We ran LDA on the neutral Sn vacancy (site 2 of 3) in CuSnO2 (Pm) (24 atoms per supercell, pure elements as reference) and found that its formation energy is 2.46 eV.
When the neutral Bi self-interstitial in demicheleite-(Cl) (bismuth sulfochloride) (24 atoms per supercell, pure elements as reference) is calculated with PBE+D4 (remark: doubtful: it includes the strain energy of another functional's geometry), the formation energy is 2.32 eV.
We ran r2SCAN on a neutral Si-on-Ge antisite (site 4 of 4) in Ge4Si (C2/m) (30-atom cell, Si-rich) (remark: doubtful: it includes the strain energy of another functional's geometry) and found that its formation energy is 0.10 eV.
When the neutral Se self-interstitial in hafnium silicon selenide (Pmmn) (biaxially strained by -1% in the (100) plane, supercell of 24 atoms, pure-element chemical potentials) is calculated with PET-OMat-S (machine-learned potential), the formation energy is 5.64 eV.
We ran r2SCAN on the neutral Ti vacancy in beta-Ti3Au (Au-rich environment, 32 atoms per supercell) and found that its formation energy is 2.11 eV.
We ran PBE on a neutral Ta-on-Ru antisite defect in TaRuN (P4/nmm) (24 atoms per supercell, pure elements as reference) and found that its formation energy is -1.77 eV.
We ran PBEsol+D3 on neutral interstitial O in ordered Ga0.5Al0.5N (P3m1) (48 atoms per supercell, pure elements as reference) (remark: doubtful: it includes the strain energy of another functional's geometry) and found that its formation energy is 1.10 eV.
We ran PET-OMat-S (machine-learned potential) on the neutral S vacancy in AuCrS2 (R-3m) (32 atoms per supercell, pure elements as reference) and found that its formation energy is 2.15 eV.
When a neutral La vacancy (site 2 of 3) in LaY (R3m) (24-atom cell, Y-rich) is calculated with PBE, the formation energy is 1.89 eV.
We ran PBE on the neutral Te vacancy (4-fold site) in TiZnTe4 (P2/m) (24 atoms per supercell, pure elements as reference) (remark: doubtful: it includes the strain energy of another functional's geometry) and found that its formation energy is 0.81 eV.
When a neutral Se vacancy (next to 1 Cu and 3 Ir) in FeCuIr4Se8 (F-43m) (28-atom cell, from the pure elements) is calculated with LDA (remark: not the ground state; doubtful: it includes the strain energy of another functional's geometry), the formation energy is 3.84 eV.
When a neutral O interstitial in HfTi2C3 (P-3m1) (24-atom cell, from the pure elements) is calculated with r2SCAN, the formation energy is 1.31 eV.
When a neutral Sr-on-Pd antisite defect in SrPd3O4 (Pm-3n) (32 atoms per supercell, pure elements as reference) is calculated with PET-OMat-S (machine-learned potential), the formation energy is -3.04 eV.
We ran PBEsol on a neutral H interstitial in Ti2CN (R-3m) (28-atom cell, from the pure elements) (remark: doubtful: it includes the strain energy of another functional's geometry) and found that its formation energy is 1.16 eV.
We ran PBE on the neutral Si vacancy (site 1 of 3) in ordered Sn0.25Ge0.375Si0.375 (P1) (32 atoms per supercell, pure elements as reference) and found that its formation energy is 1.50 eV.
When the neutral Hf vacancy (site 1 of 2) in ordered Hf0.6Ti0.4N (R-3m) (40 atoms per supercell, pure elements as reference) is calculated with r2SCAN+SOC (remark: doubtful: it includes the strain energy of another functional's geometry), the formation energy is 2.05 eV.
We ran PBEsol on a neutral Te vacancy (next to 3 W) in NbWTe4 (P-6m2) (24-atom cell, from the pure elements) (remark: doubtful: it includes the strain energy of another functional's geometry) and found that its formation energy is 3.19 eV.
We ran PBE+D4 on neutral interstitial F in selenium (P3_121) (27 atoms per supercell, pure elements as reference) (remark: doubtful: it includes the strain energy of another functional's geometry) and found that its formation energy is -0.63 eV.
We ran r2SCAN on the neutral N vacancy (site 2 of 6) in ScIn3Al2N6 (P3m1) (36 atoms per supercell, pure elements as reference) (remark: doubtful: it includes the strain energy of another functional's geometry) and found that its formation energy is 2.56 eV.
We ran PBE on a neutral Cs vacancy in CsOs2O6 (I41/amd) (36-atom cell, from the pure elements) and found that its formation energy is 3.48 eV.
When a neutral Nb-on-Ta antisite defect in ordered Ta0.5Nb0.5C (Pmma) (32 atoms per supercell, pure elements as reference) is calculated with r2SCAN (remark: doubtful: it includes the strain energy of another functional's geometry), the formation energy is 0.09 eV.
We ran PET-MAD-S 1.6 (machine-learned potential) on the neutral Ti vacancy (next to 6 N) in Ti6CN5 (P-1) (24 atoms per supercell, pure elements as reference) and found that its formation energy is 4.00 eV.
When neutral interstitial N in rhodium metal (27 atoms per supercell, pure elements as reference) is calculated with MACE-MPA-0 (machine-learned potential), the formation energy is 1.51 eV.
We ran PET-OMat-S+D3(BJ) (machine-learned potential) on the neutral S vacancy (next to 1 Mo and 2 W) in ordered W0.5Mo0.5S2 (Pmma) (24 atoms per supercell, pure elements as reference) and found that its formation energy is 3.52 eV.
We ran r2SCAN on a neutral Te-on-Na antisite defect in NaSbTe2 (R-3m) (28 atoms per supercell, pure elements as reference) and found that its formation energy is 2.50 eV.
We ran PBE+D3(BJ) on a neutral O interstitial in HfTiTe4 (P-3m1) (24-atom cell, from the pure elements) (remark: doubtful) and found that its formation energy is -2.11 eV.
When a neutral Se vacancy in SrSe (I4/mmm) (under +3% of biaxial strain in the (001) plane, 32-atom cell, Sr-rich) is calculated with SevenNet-l3i5 (machine-learned potential), the formation energy is -0.43 eV.
When the neutral Mo vacancy (site 1 of 4) in ordered MoSe0.5Te1.5 (P3m1) (36 atoms per supercell, pure elements as reference) is calculated with LDA (remark: doubtful: it includes the strain energy of another functional's geometry), the formation energy is 3.42 eV.
We ran r2SCAN+D3(BJ) on the neutral O vacancy (2-fold site) in silver(III) oxide (Fdd2) (Ag-rich environment, 30 atoms per supercell) (remark: doubtful: it includes the strain energy of another functional's geometry) and found that its formation energy is 0.54 eV.
We ran MACE-MPA-0 (machine-learned potential) on the neutral O vacancy (site 4 of 8) in ordered Mg0.25Zn0.75O (Cm) (32 atoms per supercell, pure elements as reference) and found that its formation energy is 4.84 eV.
We ran LDA on the neutral Cl vacancy in α-hafnium nitride chloride (24 atoms per supercell, pure elements as reference) (remark: doubtful: it includes the strain energy of another functional's geometry) and found that its formation energy is 5.19 eV.
We ran PBE on the neutral N vacancy (site 4 of 4) in MgZnSi2N4 (Pc) (32 atoms per supercell, pure elements as reference) and found that its formation energy is 5.05 eV.